Compound, Space group, System, experiment, Method, Result
HfGe2, Cmcm, -, -, r2SCAN, heat of formation -0.48 eV atom⁻¹
CdAg3O4, No. 218, -, -, r2SCAN, mass density 7.78 g/cm^3; energy above the convex hull of competing phases 19 meV per atom; cohesive energy per atom 3.04 eV atom⁻¹; DOS at the Fermi level 0.45 per eV per atom
L12 PdNi3, -, -, -, r2SCAN, calculated electronic band gap 0.00 eV
SnAl3RbAs4, No. 156, -, -, r2SCAN+rVV10, average volume per atom 26.1 Å³ per atom
Fe16CdGe7O32, No. 215, -, -, r2SCAN+U, incompressibility 180 GPa
ZnCu2SiSe4, No. 111, hydrogen interstitial (H_i), -, "the study of a defect (r2SCAN, against HSE06's band edges)", "defect formation energy for a midgap Fermi level, minimized over the allowed atomic chemical potentials 1.77 eV"
MoNb2TiO10, No. 10, -, -, rev-vdW-DF2, heat of formation -2.63 eV atom⁻¹
Ni2Nb, No. 71, -, -, revTPSS, average volume per atom 12.7 Å³ per atom
Ni3CuAl4, Im-3m, "(321) surface, no spin", -, r2SCAN, surface formation energy 1.85 J/m²
Li2PbZn3O6, P31m, -, -, r2SCAN+rVV10, average volume per atom 11.9 Å³ per atom
Hf5Sb3, I4/mcm, elements: metals, -, r2SCAN, minimum site-exchange energy of two unlike atoms 3.47 eV
C, Immm, (101) surface, C70 (fullerite): ionisation energy = 6.4 eV (UPS), r2SCAN+rVV10, E_vac − E_VBM 5.51 eV
K13Ga19S32, P1, -, -, r2SCAN+rVV10, elastic shear modulus 15 GPa; Young's modulus (Y) 39 GPa
Ni2CaO2, No. 141, -, -, r2SCAN, site magnetic moment (max.) 0.89 μB; magnetization 0.36 T; absolute value of the spin polarization at EF 100 %; energy of the lowest non-ferromagnetic order relative to the ferromagnetic state 24 meV per magnetic atom
Zn17YCa, No. 160, -, -, r2SCAN, elastic shear modulus 56 GPa; Young's modulus (Y) 138 GPa
kyanite-type Al2GeO5, -, (010) surface plane, -, r2SCAN, surface formation energy 1.20 J/m²
TiPdGe, F-43m, -, -, r2SCAN, incompressibility 148 GPa
Cd2Sr3As2Se2, No. 166, -, -, HSE06, calculated electronic band gap 1.58 eV
AlMgB4, No. 191, -, -, r2SCAN+rVV10, mass density 2.95 g/cm^3; energy above the convex hull of competing phases -29 meV per atom; cohesive energy per atom 5.32 eV atom⁻¹; DOS at the Fermi level 0.11 per eV per atom
Ti3V2W(PO4)6, R3, -, -, r2SCAN+U, heat of formation -2.65 eV atom⁻¹
InS, No. 8, spin polarisation off, InS (Pnnm): density = 5.18 g/cm³, r2SCAN+rVV10, mass density 4.53 g/cm^3; cohesive energy per atom 3.49 eV atom⁻¹
TiB3O6, No. 15, -, -, r2SCAN, site magnetic moment (max.) 0.74 μB; magnetization 0.00 T; energy of the lowest non-ferromagnetic order relative to the ferromagnetic state -1 meV per magnetic atom
Ba5B3O9Br, No. 20, site: Ba4, -, r2SCAN+U ΔSCF, Ce³⁺ Stokes shift 0.49 eV
Ca2Cs7H11, No. 139, -, -, an estimate of Ce³⁺'s light (r2SCAN+U ΔSCF and a learned potential's force constants), estimated Ce³⁺ Stokes shift 0.23 eV; estimated spectral width of each of the two luminescence bands of trivalent cerium at 300 K 272 meV